formula	space group	system	functional	result
WC-type molybdenum mononitride	P6̄m2, #187	strained +3.6% in shear between [112̄0] and [0001]	revTPSS	density of states N(E) averaged over approximately EF ± 0.2 eV 0.562 states/eV per atom; ⟨vF⟩ 6.050 10⁵ m/s; E_strain 4.848 meV atom⁻¹; σ_shear 4.582 GPa
tellurium	Pm3̄m, #221	under 3 GPa pressure	DFT-LDA	density of states N(E) averaged over approximately EF ± 0.2 eV 0.521 states/eV per atom; ⟨vF⟩ 16.54 10⁵ m/s; direction-averaged Drude plasma frequency 11.30 eV; product of resistivity and electron mean free path, averaged over directions 6.400 10⁻¹⁶ Ω m²
Y3IrPd2Al3	P-62m	-	GGA-PBEsol	density of states N(E) averaged over approximately EF ± 0.2 eV 0.671 states/eV per atom; GH 31.90 GPa; VRH-averaged elastic modulus E 87.16 GPa; c11 139.5 GPa; c12 79.16 GPa; c13 101.1 GPa
TiAl₄	I4/m, #87	-	r²SCAN	density of states N(E) averaged over approximately EF ± 0.2 eV 0.611 states/eV per atom; direction-averaged Drude plasma frequency 4.007 eV; Drude ħω_p (ab-plane component) 4.463 eV; intraband plasma frequency ωp (E ∥ c) 2.888 eV; product of resistivity and electron mean free path, averaged over directions 12.06 10⁻¹⁶ Ω m²; basal-plane ρλ 10.00 10⁻¹⁶ Ω m²